{"formula": "Si", "case": "O(i)–Au(Si), charge 0, spin 1/2, about Cs symmetry, nucleus: Si with 4 Si at 2.35 to 2.36 Å, 2.36 Å from the atom with the most spin, mean of 2 alike", "xc": "HSE06", "net spin within the atom's Voronoi cell [electrons]": 0.041, "s-projected spin magnetization within the atom's PAW sphere [electrons]": 0.002, "p contribution to the site's PAW-sphere spin magnetisation [electrons]": 0.011, "d-orbital spin population in the atom's PAW sphere [electrons]": 0.004}
{"formula": "Ni5Al3", "sg": "Cmmm", "case": "V_Ni-V_Al divacancy, with the a axis shorter than b", "xc": "r2SCAN + transition-state theory with r2SCAN vibrations", "remark": "this method missed its lab check on diffusion in compounds; a lower path may exist", "log10 of the defect diffusion coefficient along the c axis in cm²/s at 300 °C": -12.5}
{"formula": "isolated Zn adatom on the bare GaN(10-10) surface", "xc": "transition-state theory on r2SCAN+rVV10", "remark": "this method missed its lab check on barriers", "surface-diffusion hop rate per path, lowest-barrier direction, 25 °C [s⁻¹]": 35, "surface-diffusion hop rate per path, lowest-barrier direction, 100 °C [s⁻¹]": 7400, "surface-diffusion hop rate per path, lowest-barrier direction, 250 °C [s⁻¹]": 3.3e+06, "surface-diffusion hop rate per path, lowest-barrier direction, 400 °C [s⁻¹]": 9.9e+07}
{"formula": "gas-phase dissociative electron attachment e⁻ + SiMe2Cl2 → SiMeCl2⁻ + CH3", "xc": "B2GP-PLYP-D3(BJ)//ωB97X-D3(BJ)", "remark": "not checked against measurements", "thermochemical onset at 0 K [eV]": 1.78}